Q: What does PBE+D3+SOC give for TeI2 [P4_2/mnm] (at p = 0.5 GPa)?
A: The volume is 44.3 Å³ per atom.

Q: What does Stillinger-Weber (force field) give for HgZn5S4Se2 [Cm] (+1.5% biaxial strain in (001), no Poisson relaxation)?
A: The energy relative to the unstrained cell is 5.313 meV/atom and the mean in-plane stress, positive in tension is 2.552 GPa.

Experimentally, LaCu2Ge2 (CeAl2Ga2 type, I4/mmm) at ambient pressure has a = 4.265, c = 10.17 Å.
Q: What does DFT-LDA give for LaCu2Ge2 [I4/mmm] (at p = 8 GPa)?
A: The lattice constant a is 4.056 Å, the lattice constant c is 9.758 Å, the density is 8.508 g/cm³, the mean distance to the nearest neighbour is 2.516 Å and the mean distance from the Cu site to its 4 nearest neighbours is 2.366 Å.

Task: estimate the PBE+rVV10L result for HfSnS4 [Imma] (remark: doubtful: it includes the strain energy of another functional's geometry).
Answer: formation energy -1.00 eV per atom

Task: estimate the DFT (PBE) result for NbN [P6_3mc].
Answer: density of states within about 0.2 eV of the Fermi level 0.300 states/eV per atom and mean Fermi velocity 3.245 10⁵ m/s

Task: estimate the DFT (r2SCAN) result for SnSi5 [P3m1] (remark: without LO-TO splitting).
Answer: highest zone-center phonon frequency 494 cm⁻¹

Task: estimate the HSE06@PBE result for SnGeO4 [Pmn21] (-2.4% biaxial strain in the (001) plane, other dimensions held).
Answer: calculated smallest direct gap 3.024 eV

Task: estimate the AM05 result for SnMgO2 [P4/nmm].
Answer: calculated smallest direct gap 2.142 eV

Task: estimate the HSE06@PBE result for Zn2HgTe3 [Imm2].
Answer: calculated band gap 1.03 eV

Task: estimate the MACE-MPA-0 (machine-learned potential) result for TiBi2AlO6 [R3] (remark: without LO-TO splitting).
Answer: highest zone-center phonon frequency 594 cm⁻¹

Q: What does SevenNet-0 (machine-learned potential) give for HfTi2Nb2N5 [R3m]?
A: The volume is 10.6 Å³ per atom.

Task: estimate the DFT (PBE) result for TaNb3C2N2 [C2/m].
Answer: lattice constant a 10.46 Å, lattice constant b 3.140 Å, lattice constant c 5.463 Å, density 9.641 g/cm³, mean distance to the nearest neighbour 2.199 Å and β of the conventional cell 100.8 °

Task: estimate the DFT (PBEsol) result for ordered Mg0.6Zn0.4S [Immm] (under uniaxial strain of -1% in the [010] direction).
Answer: volume 16.7 Å³ per atom

Q: What does DFT (PBE) give for HfSi2N4 [R3m]?
A: The calculated smallest direct gap is 2.454 eV.

Task: estimate the DFT (r2SCAN) result for Ti2VS4Se2 [P3m1].
Answer: density of states within about 0.2 eV of the Fermi level 0.268 states/eV per atom, spin polarisation near the Fermi level 46.34 % and largest spin moment on one atom 1.238 μB

Task: estimate the DFT-LDA result for body-centered cubic Ru.
Answer: density of states at the Fermi level 1.876 states/eV per atom